Ti$_2$Sn$_2$SSe$_7$ in P3m1, #156, S$_{\mathrm{Se}}^{0}$ (site 7 of 7), supercell of 36 atoms by rVV10 → near-Fermi-level density of states (DOS, window half-width ≈ 0.4 eV) 0.385 states/eV per atom
RuSn$_4$(010) surface in Ccce, #68, film 11.8 angstroms in thickness by r²SCAN → E$_{surf}$ 0.75 J/m2
Ba$_2$SbAs$_3$P$_2$ in P1, #1 by HSE06 → mean Sb–neighbor distance (2 nearest neighbors) 2.570 Å
MnRh$_6$Ga in Pmmm, #47, Si$_{\mathrm{Ga}}$, substituted fraction x = 1/4 by r²SCAN → near-Fermi-level density of states (DOS, window half-width ≈ 0.4 eV) 0.912 states/eV per atom, total spin magnetic moment of the cell 0.001 μ_B, maximum local spin moment 3.523 μ_B
Sc$_6$Zr$_2$O in C2/m, #12 by GGA-PBEsol → bulk modulus B 73 GPa
Mg$_2$InBi in Pmmn, #59 by r²SCAN → a-axis length 5.367 Å, b lattice parameter 7.028 Å, lattice constant c 5.325 Å, ρ 6.158 g/cc, mean distance to the closest neighbouring atom 3.151 Å, shortest interatomic distance d$_{min}$ 3.134 Å
ordered In$_{0.875}$Ga$_{0.125}$Se in Cm, #8 by r²SCAN+D3(BJ) → avg. interlayer spacing 8.392 Å
TiCrC in P$\bar{6}$2m, #189 by r²SCAN → a-axis length 5.887 Å, lattice constant c 3.048 Å